PBE0 gives HfB2O5 (space group P21/c) a magnetic moment per atom of 0.00 μB per atom.